Calculated properties

Crystal, Theory, Drive-in [nm], Sheet resistance [Ω/sq], Slope at the junction [nm/decade], Active dopant at the surface [10¹⁹ cm⁻³]
"heavily arsenic-doped surface layer (4.6×10²⁰ cm⁻³, initially 20 nm deep) in silicon with 1×10¹⁸ cm⁻³ background indium after 0.024 s of diffusion at 1200 °C", PBEsol, 2.97, 307, 0.439, 19.5
30 nm As-doped Si layer (1×10²¹ cm⁻³) on a substrate doped with B (1×10¹⁸ cm⁻³) after annealing at 1250 °C for 0.0086 s with the interstitial concentration scaled by a factor of 0.8, PBEsol, 3.13, 194, 0.428, 22.0